* H_i in the interface region of Al<sub>2</sub>O<sub>3</sub> on In-terminated InAs(001), 2.1 Å into the InAs from interface 2, the lower cation-terminated (001) face of InAs against Al2O3, bonded to 1 As at charge +1, bonded to 1 In at charge -1: DFT-HSE06 (remark: one site in one model; includes a wider rearrangement of the stack; not converged with the cell's size; a charge may be bound only by the small cell; this method missed its lab check) effective correlation energy U for defect charge q = 0 -0.69 eV
* Ga_Si near the Si<sub>3</sub>N<sub>4</sub>/GaN polar-face interfaces, 5.0 Å into the amorphous Si3N4 from interface 2, the N face, (000-1), of GaN against Si3N4, at a site bonded to 4 N: TASK (remark: one site in one model; involves a charge at which the stack's own anions bond to each other; the same calculation in HSE06 missed its lab check) effective correlation energy U for defect charge q = 0 0.81 eV
* As on In's site near the interface of HfO2 on In-terminated InAs(001), 3.5 Å into the InAs from interface 2, the lower cation-terminated (001) face of InAs against HfO2, at a site bonded to 4 As: TASK (remark: one site in one model; the same calculation in HSE06 missed its lab check) effective correlation energy U for defect charge q = +1 0.25 eV
* a Ga vacancy near the interface of SiO2 on the polar faces of GaN, 1.2 Å into the GaN from interface 2, the N face, (000-1), of GaN against SiO2, at a site bonded to 4 N: DFT-r2SCAN (remark: one site in one model; the defect moves or rebonds away from this site; not converged with the cell's size; an unsure charge correction; the same calculation in HSE06 missed its lab check) effective correlation energy U for defect charge q = -2 0.24 eV
* an As vacancy near the interface of HfO2 on GaAs(110), 3.1 Å into the GaAs from interface 1, the upper (110) face of GaAs against HfO2, at a site bonded to 4 Ga: HISS (remark: one site in one model; the defect moves or rebonds away from this site; the same calculation in HSE06 missed its lab check) effective correlation energy U for defect charge q = 0 -0.31 eV, effective correlation energy U for defect charge q = -1 0.92 eV
* O interstitial near the Al<sub>2</sub>O<sub>3</sub>–Ge(001) interface, 1.5 Å into the Ge from interface 2, the lower (001) face of Ge against Al2O3, bonded to 2 Ge at charge 0, bonded to 1 Al + 2 Ge at charge -2: HISS (remark: one site in one model; not converged with the cell's size; the same calculation in HSE06 missed its lab check) effective correlation energy U for defect charge q = -1 -0.76 eV
* In vacancy near the interface of Al<sub>2</sub>O<sub>3</sub> on an In-terminated InP(001) surface, 3.5 Å deep in InP, measured from interface 1 (upper cation-terminated (001) face of InP against Al<sub>2</sub>O<sub>3</sub>), 4 P neighbours: TASK (remark: one site in one model; includes a wider rearrangement of the stack; the same calculation in HSE06 missed its lab check) effective correlation energy U for defect charge q = -2 -0.36 eV
* Hf replacing Si near the interface of HfO<sub>2</sub> on Si(001), 0.4 Å into a-HfO<sub>2</sub> from interface 2 (lower Si(001)/a-HfO<sub>2</sub> interface), site bonded to 2 O and 2 Si: TASK (remark: one site in one model; includes a wider rearrangement of the stack; not converged with the cell's size; the same calculation in HSE06 missed its lab check) effective correlation energy U for defect charge q = +1 0.38 eV
* near-interface Ga vacancy in a pseudomorphic Al<sub>0.5</sub>Ga<sub>0.5</sub>N/GaN(0001) heterostructure, GaN side of interface 1, the Ga-face (0001) of GaN facing Al<sub>0.5</sub>Ga<sub>0.5</sub>N, 1.0 Å in, 4 N neighbours: TASK (remark: one site in one model; the defect moves or rebonds away from this site; includes a wider rearrangement of the stack; a broken-symmetry spin state; the same calculation in HSE06 missed its lab check) effective correlation energy U for defect charge q = +2 -0.85 eV
* O vacancy in the interfacial region of orthorhombic HfO<sub>2</sub>(100) on amorphous Al<sub>2</sub>O<sub>3</sub>, interface 2, 2.1 Å deep in orthorhombic HfO<sub>2</sub>, Hf coordination 3: HISS (remark: one site in one model; the same calculation in HSE06 missed its lab check) effective correlation energy U for defect charge q = +1 0.32 eV, effective correlation energy U for defect charge q = 0 1.56 eV, effective correlation energy U for defect charge q = -1 -0.29 eV
* interstitial O defect in the near-interface region of an amorphous HfO<sub>2</sub>/monolayer MoS<sub>2</sub> stack, 0.4 Å into the monolayer MoS2 from interface 1, bonded to 3 Hf at charge +1, bonded to 3 Hf at charge -2: r2SCAN+rVV10 (remark: one site in one model; includes a wider rearrangement of the stack; the defect moves or rebonds away from this site; not converged with the cell's size; its depth differs with its charge; the same calculation in HSE06 missed its lab check) effective correlation energy U for defect charge q = 0 3.20 eV, effective correlation energy U for defect charge q = -1 -1.86 eV
* Ti on Hf's site near the interface of monoclinic HfO2(001) on amorphous SiO2, 0.8 Å into the monoclinic HfO2 from interface 2, at a site bonded to 7 O: HISS (remark: one site in one model; the same calculation in HSE06 missed its lab check) effective correlation energy U for defect charge q = -1 2.36 eV
* interstitial oxygen near the interface of SiO<sub>2</sub> on (001) Si under a biaxial tension of 1.5%, 5.1 Å into amorphous SiO<sub>2</sub> from interface 2, bonded to 1 O + 1 Si at charge 0 and to 2 Si at charge -2: HISS (remark: one site in one model; the defect moves or rebonds away from this site; not converged with the cell's size; its depth differs with its charge; the same calculation in HSE06 missed its lab check) effective correlation energy U for defect charge q = -1 0.98 eV
* H_i in the interface region of Al<sub>2</sub>O<sub>3</sub> on As-terminated GaAs(001), 7.3 Å into the GaAs from interface 2, the lower As-terminated (001) face of GaAs against Al2O3, bonded to 1 As + 1 Ga at charge +1, bonded to 1 Ga at charge -1: DFT-HSE06 (remark: one site in one model; its depth differs with its charge; this method missed its lab check) effective correlation energy U for defect charge q = 0 -0.53 eV
* As replacing Ga near the interface between an Al<sub>2</sub>O<sub>3</sub> overlayer and In<sub>0.5</sub>Ga<sub>0.5</sub>As(110), distance 9.1 Å into In<sub>0.5</sub>Ga<sub>0.5</sub>As from interface 2, (110) lower face of In<sub>0.5</sub>Ga<sub>0.5</sub>As meeting Al<sub>2</sub>O<sub>3</sub>, site coordinated by 4 As: TASK (remark: one site in one model; the same calculation in HSE06 missed its lab check) effective correlation energy U for defect charge q = +1 0.42 eV
* interstitial Si near the interface of Si4O5N2 on Si(001), 1.6 Å into the Si from interface 1, bonded to 5 Si at charge +2, bonded to 4 Si at charge -1: TASK (remark: one site in one model; the defect moves or rebonds away from this site; the same calculation in HSE06 missed its lab check) effective correlation energy U for defect charge q = 0 1.26 eV
* extra carbon atom in an interstitial position near the SiO<sub>2</sub>/SiC(11-20) boundary (4H polytype), in a-SiO<sub>2</sub>, 0.7 Å from interface 2, nearest neighbours 1 C + 1 O (q = +2) and 1 O + 2 Si (q = -2): HISS (remark: one site in one model; includes a wider rearrangement of the stack; the same calculation in HSE06 missed its lab check) effective correlation energy U for defect charge q = +1 -1.51 eV, effective correlation energy U for defect charge q = 0 2.89 eV
* O vacancy in the interfacial region of orthorhombic Hf<sub>0.5</sub>Zr<sub>0.5</sub>O<sub>2</sub>(100) on amorphous Al<sub>2</sub>O<sub>3</sub>, 0.8 Å into the orthorhombic Hf0.5Zr0.5O2 from interface 1, at a site bonded to 1 Al + 1 Hf + 1 Zr: DFT-r2SCAN (remark: one site in one model; the same calculation in HSE06 missed its lab check) effective correlation energy U for defect charge q = +1 0.25 eV
* near-interface Ga vacancy in a pseudomorphic Al<sub>0.25</sub>Ga<sub>0.75</sub>N/GaN(0001) heterostructure, Al<sub>0.25</sub>Ga<sub>0.75</sub>N side of interface 2, which is the N-polar (000-1) face of GaN, 1.0 Å in, 4 N nearest neighbours: DFT-r2SCAN (remark: one site in one model; the defect moves or rebonds away from this site; not converged with the cell's size; a broken-symmetry spin state; the same calculation in HSE06 missed its lab check) effective correlation energy U for defect charge q = +2 -0.77 eV
* interstitial O in the near-interface region of the Al<sub>2</sub>SiO<sub>5</sub>/GaN(0001) system, 0.0 Å into the amorphous Al2SiO5 from interface 2, the N face, (000-1), of GaN against Al2SiO5, bonded to 1 Al + 3 Ga at charge +2, bonded to 1 Ga + 2 Si at charge -2: TASK (remark: one site in one model; the same calculation in HSE06 missed its lab check) effective correlation energy U for defect charge q = -1 -0.20 eV
* interstitial O near the interface of amorphous HfO2 on amorphous In3GaZn2O8, 5.9 Å into the amorphous HfO2 from interface 1, bonded to 2 Hf + 1 O at charge +2, bonded to 3 Hf at charge -2: DFT-r2SCAN (remark: one site in one model; includes a wider rearrangement of the stack; the defect moves or rebonds away from this site; not converged with the cell's size; its depth differs with its charge; the same calculation in HSE06 missed its lab check) effective correlation energy U for defect charge q = -1 -0.41 eV
* interstitial O near the interface of amorphous Al2O3 on amorphous In3GaZn2O8, 2.6 Å into the amorphous In3GaZn2O8 from interface 2, bonded to 1 O + 1 Zn at charge +1, bonded to 1 Ga + 1 In + 1 Zn at charge -2: TASK (remark: one site in one model; its depth differs with its charge; the same calculation in HSE06 missed its lab check) effective correlation energy U for defect charge q = -1 0.00 eV
* V_O near an interface of ZrO<sub>2</sub>/SiO<sub>2</sub>/Si(001), amorphous SiO<sub>2</sub> at its second interface with ZrO<sub>2</sub> (interface 3), 0.8 Å into the SiO<sub>2</sub>, site with 1 bonds to Si and 2 to Zr: HISS (remark: one site in one model; a nearby site is lower; a lower state of another sort isn't counted; the same calculation in HSE06 missed its lab check) effective correlation energy U for defect charge q = 0 0.93 eV
* interstitial O near the a-La<sub>2</sub>O<sub>3</sub>/a-SiO<sub>2</sub> interface, interface 1, depth 5.3 Å into a-La<sub>2</sub>O<sub>3</sub>, CN(La) = 3 and CN(O) = 1 for charge +2, CN(La) = 4 for charge -2: HISS (remark: one site in one model; includes a wider rearrangement of the stack; the same calculation in HSE06 missed its lab check) effective correlation energy U for defect charge q = 0 1.55 eV